Simulation summary

At the HISS level, interstitial H near the interface of nitrided SiO2 on 4H-SiC(11-20) (2.1 Å into the amorphous SiO2 from interface 1, bonded to 1 N at charge +1, bonded to 1 Si at charge -1) (remark: one site in one model; its depth differs with its charge; the same calculation in HSE06 missed its lab check) shows a transition level above valence band of 4H-SiC (+1/-1) of 3.05 eV.